Computed values

According to LAK on r2SCAN geometries, an O atom (bonded to 1 In and 2 Ga; 2.77 Å from the defect) at an O vacancy holding two H (charge 0; as two H on metals; the missing O was bonded to 1 In, 1 Ga and 1 Zn; nearest metals Ga at 1.8 Å, Zn at 2.2 Å, In at 2.3 Å, Zn at 2.8 Å and Ga at 3.6 Å) in amorphous InGaZnO4 (remark: such values missed their lab check; a learned potential made the glass; includes a lasting rearrangement of the glass) has a ¹⁷O NMR quadrupolar coupling parameter C_Q of 4.40 MHz.